Simulation summary

| compound | symmetry | system | functional | remark | result |
|---|---|---|---|---|---|
| rhombohedral ordered MgSe<sub>0.75</sub>S<sub>0.25</sub> | R3m | mobile holes (h⁺) | r2SCAN with spin–orbit coupling | - | S (600 K, doping 1e+18 cm⁻³) 648 uV/K; S (600 K, doping 1e+19 cm⁻³) 451 uV/K; S (600 K, doping 1e+20 cm⁻³) 266 uV/K; S (600 K, doping 1e+21 cm⁻³) 135 uV/K |
| hexagonal Os<sub>3</sub>Ba<sub>5</sub>O<sub>15</sub>Cl | P6<sub>3</sub>cm | - | r2SCAN and HSE06 | - | highest longitudinal-optic (LO) polar mode frequency 946 1/cm |
| hambergite (Be<sub>2</sub>BO<sub>4</sub>H) | - | mobile holes (h⁺) | r2SCAN with spin–orbit coupling | - | S (900 K, doping 1e+18 cm⁻³) 778 uV/K; S (900 K, doping 1e+19 cm⁻³) 579 uV/K; S (900 K, doping 1e+20 cm⁻³) 382 uV/K; S (900 K, doping 1e+21 cm⁻³) 190 uV/K |
| tetragonal ordered Mg<sub>0.6</sub>Hg<sub>0.4</sub>Se | I-4m2 | - | HSE06 with spin–orbit coupling | - | Seebeck coefficient S (undoped, DOS scattering, 900 K) -747 uV/K |
| B1 ZrC | - | - | HSE06 with spin–orbit coupling | - | Seebeck coefficient S (undoped, DOS scattering, 300 K) -6 uV/K; Seebeck coefficient S (undoped, DOS scattering, 600 K) -7 uV/K; Seebeck coefficient S (undoped, DOS scattering, 900 K) -11 uV/K |
| CsSmSiS4 | P212121 | - | r2SCAN+rVV10 | - | average on-site force constant of Cs 29 N/m; average on-site force constant of Sm 129 N/m; average on-site force constant of Si 324 N/m; average on-site force constant of S 141 N/m |
| Pb2(BO3)Br | P321 | - | r²SCAN | - | maximum phonon frequency 1275 1/cm; frequency of the uppermost LO branch as q → 0 1272 1/cm; arithmetic mean of the phonon frequencies 353 1/cm; equivalent Debye temperature for the first phonon frequency moment 677 K; largest frequency gap in the phonon band structure 290 1/cm; zero-point vibrational energy (ZPVE) 65.7 meV/atom |
| rhombohedral TbH<sub>2</sub>Br | R-3m | - | r2SCAN+rVV10 and r2SCAN | - | ν of the strongest IR band 671 1/cm; IR intensity of the most intense mode 4661 km/mol; total infrared absorption intensity 7621 km/mol; highest longitudinal-optic (LO) polar mode frequency 1341 1/cm |
| hexagonal ordered W<sub>0.75</sub>Mo<sub>0.25</sub>Se<sub>2</sub> | P-6m2 | - | r2SCAN+rVV10 | - | average on-site force constant of W 375 N/m; average on-site force constant of Mo 357 N/m; average on-site force constant of Se 201 N/m |
| ilmenite-type MgGeO<sub>3</sub> | R-3 | - | r²SCAN | - | constant-volume specific heat capacity at 298 K 0.603 J/g·K |
| SiSe | Cmc21 | - | r2SCAN+rVV10 | without LO-TO splitting | top zone-centre optical mode 528 1/cm |
| hexagonal AlInBa<sub>2</sub>O<sub>5</sub> | P6<sub>3</sub>/mmc | mobile electrons | HSE06 with spin–orbit coupling | - | S (300 K, doping 1e+18 cm⁻³) -392 uV/K; S (300 K, doping 1e+19 cm⁻³) -204 uV/K; S (300 K, doping 1e+20 cm⁻³) -65 uV/K |
| orthorhombic CdAg<sub>2</sub>SiTe<sub>2</sub>Se<sub>2</sub> | Fmm2 | mobile holes (h⁺) | HSE06 with spin–orbit coupling | - | S (300 K, doping 1e+18 cm⁻³) 508 uV/K; S (300 K, doping 1e+19 cm⁻³) 316 uV/K; S (300 K, doping 1e+20 cm⁻³) 159 uV/K; S (300 K, doping 1e+21 cm⁻³) 52 uV/K |
| hexagonal Bi<sub>2</sub>Zn<sub>2</sub>Ba<sub>2</sub>O | P6<sub>3</sub>/mmc | - | r2SCAN+rVV10 | - | 1D u<sub>rms</sub>(Ba) at 298 K 0.106 Å; 1D u<sub>rms</sub>(Zn) at 298 K 0.107 Å; 1D u<sub>rms</sub>(Bi) at 298 K 0.098 Å; 1D u<sub>rms</sub>(O) at 298 K 0.106 Å |
| beta-TiAl<sub>2</sub>O<sub>5</sub> | - | mobile holes (h⁺) | HSE06 with spin–orbit coupling | - | S (900 K, doping 1e+18 cm⁻³) 708 uV/K; S (900 K, doping 1e+19 cm⁻³) 511 uV/K; S (900 K, doping 1e+20 cm⁻³) 318 uV/K; S (900 K, doping 1e+21 cm⁻³) 162 uV/K |
| double perovskite MoCaSr<sub>2</sub>O<sub>6</sub> | - | - | r²SCAN | without LO-TO splitting | top zone-centre optical mode 785 1/cm |